Computed values

| Formula | System | Theory | Remark | Result |
|---|---|---|---|---|
| amorphous In-Zn mixed oxide with a molar In-to-Zn ratio of 1:5 | mean spectrum of 8 random O atoms, non-defective cell, melt-quench realization 3, spectrum broadened by 1 eV, photon energies calibrated using the experimental ZnO peak | r2SCAN with half a core hole | not checked against measurements; a learned potential made the glass | O K-edge absorption cross section at the 1st of 2 peaks 0.90 Mb; O K-edge absorption cross section at the 2nd of 2 peaks 1.01 Mb |
| amorphous In-Ga-Zn-O (In:Ga:Zn = 2:3:1) | O atom (neighbours Ga at 1.88 Å (which has 4 O), Zn at 2.09 Å (4 O), In at 2.21 Å (5 O), Ga at 2.23 Å (5 O); 2.1 Å from the defect) at an O vacancy (charge +2; the missing O was bonded to 1 In and 2 Ga; nearest metals In at 2.0 Å, Ga at 2.3 Å, Ga at 2.5 Å, Ga at 3.5 Å and Ga at 3.7 Å), broadening of 1 eV, energy axis shifted so the ZnO peak matches experiment | r2SCAN with a full core hole | not checked against measurements; a learned potential made the glass; includes a lasting rearrangement of the glass | O K-edge absorption cross section at the 1st of 2 peaks 1.78 Mb; O K-edge absorption cross section at the 2nd of 2 peaks 0.51 Mb |
| amorphous InGaZnO4 (cooled at 270 K/ps) | O atom (neighbours Ga at 1.85 Å (which has 4 O), In at 2.11 Å (5 O), In at 2.13 Å (5 O); 2.42 Å from the defect) at an O vacancy (charge +2; the missing O was bonded to 1 In, 1 Ga and 2 Zn; nearest metals Ga at 2.2 Å, In at 2.4 Å, Zn at 2.7 Å, Zn at 2.9 Å and Ga at 3.3 Å), 1 eV broadening, energy scale calibrated to ZnO's measured peak | r2SCAN with a full core hole | not checked against measurements; a learned potential made the glass | O K-edge absorption cross section at the 1st of 4 peaks 0.99 Mb; O K-edge absorption cross section at the 2nd of 4 peaks 0.82 Mb; O K-edge XANES peak cross-section (peak 3 of 4) 0.85 Mb; σ_peak (O K-edge, peak 4 of 4) 0.37 Mb |
| amorphous In-Ga-Zn-O (In:Ga:Zn = 4:1:1) | O atom (neighbours In at 2.08 Å (which has 6 O), In at 2.08 Å (6 O), In at 2.13 Å (5 O)), non-defective cell, melt-quench realization 5, spectrum broadened by 1 eV, photon energies calibrated using the experimental ZnO peak | r2SCAN with half a core hole | not checked against measurements; a learned potential made the glass | O K-edge absorption cross section at the 1st of 2 peaks 1.08 Mb; O K-edge absorption cross section at the 2nd of 2 peaks 1.03 Mb |
| amorphous In-Zn mixed oxide with a molar In-to-Zn ratio of 5:1 | O atom (neighbours In at 2.22 Å (which has 6 O), In at 2.22 Å (5 O), In at 2.25 Å (6 O), In at 2.29 Å (5 O); 2.43 Å from the defect) at an O vacancy (charge +2; the missing O was bonded to 3 In; nearest metals In at 2.3 Å, In at 2.4 Å, In at 2.4 Å, In at 3.2 Å and In at 3.5 Å), broadening of 1 eV, energy axis shifted so the ZnO peak matches experiment | LAK with a full core hole on r2SCAN geometries | not checked against measurements; a learned potential made the glass | O K-edge absorption cross section at the 1st of 3 peaks 1.22 Mb; O K-edge absorption cross section at the 2nd of 3 peaks 0.57 Mb; O K-edge XANES peak cross-section (peak 3 of 3) 0.62 Mb |
| amorphous In-Ga oxide (In:Ga = 1:2) | O atom (neighbours Ga at 1.98 Å (which has 5 O), In at 2.13 Å (5 O), Ga at 2.14 Å (6 O), In at 2.22 Å (6 O)), defect-free, quenched sample 2, 1 eV broadening, energy scale calibrated to ZnO's measured peak | LAK with a full core hole on r2SCAN geometries | not checked against measurements; a learned potential made the glass | O K-edge absorption cross section at the 1st of 3 peaks 0.89 Mb; O K-edge absorption cross section at the 2nd of 3 peaks 0.90 Mb; O K-edge XANES peak cross-section (peak 3 of 3) 0.94 Mb |
| amorphous In-Ga mixed oxide with a molar In-to-Ga ratio of 2:1 | O atom (of a hydroxyl; neighbours In at 2.19 Å (which has 6 O), In at 2.34 Å (6 O), In at 2.49 Å (6 O); H at 0.979 Å; 0.98 Å from the defect) at interstitial H (charge +1; as a hydroxyl; nearest metals In at 2.5 Å, In at 2.7 Å, In at 2.7 Å, In at 2.8 Å and In at 2.9 Å), broadening of 1 eV, energy axis shifted so the ZnO peak matches experiment | r2SCAN with a full core hole | not checked against measurements; a learned potential made the glass | O K-edge absorption cross section at the 1st of 3 peaks 0.84 Mb; O K-edge absorption cross section at the 2nd of 3 peaks 0.94 Mb; O K-edge XANES peak cross-section (peak 3 of 3) 1.07 Mb |